DFT results

[rVV10] C16H4Cl4N4 (P-1): electron effective mass = 4.11 mₑ
[GGA-PBEsol] tetragonal AlGaZnS4 (I-4), -1.2% biaxial strain in the (001) plane: electron effective mass = 0.26 mₑ
[HSE] trigonal ZnLiNaTe2 (P3m1), +1.5% biaxial strain in the (0001) plane: electron effective mass = 0.14 mₑ
[rev-vdW-DF2] Hf2ZrSnS8 (P1) (remark: doubtful): electron effective mass = 0.50 mₑ
[SOGGA] trigonal RaAs2O6 (P-31m), +2.4% uniaxial strain along [1-100]: electron effective mass = 0.40 mₑ
[HSE] C4H7BrINS2 (Cc): electron effective mass = 3.51 mₑ
[r²SCAN] trigonal Mg2PbSeTe2 (P3m1): electron effective mass = 0.63 mₑ
[rVV10] triclinic C9Fe3O9Te2 (P-1) (remark: doubtful): electron effective mass = 4.57 mₑ
[TASK] orthorhombic Zn2PbO3 (Immm): electron effective mass = 0.83 mₑ
[r²SCAN+SOC] MgZn3Hg2S6 (P1): electron effective mass = 0.18 mₑ
[PBEsol+D3(BJ)] trigonal ZnPbMg2S4 (P3m1): electron effective mass = 0.70 mₑ
[HSE06+D3(BJ)] monoclinic C6H8N2O2 (P2_1/c), +2.4% biaxial strain in the (001) plane, other dimensions held: electron effective mass = 2.63 mₑ
[GGA-PBEsol] PbCoF4 (C2/m) (remark: doubtful: two programs disagree under PBEsol): electron effective mass = 4.13 mₑ
[GGA-PBEsol] rhombohedral Al3In2AsP4 (R3m), -0.8% biaxial strain in the (0001) plane: electron effective mass = 0.34 mₑ
[HSE] cubic K2TeBr6, -3% uniaxial strain along [001]: electron effective mass = 0.40 mₑ
[vdW-DF-cx] monoclinic KCsI2O6 (Pm), -0.75% biaxial strain in the (001) plane: electron effective mass = 0.58 mₑ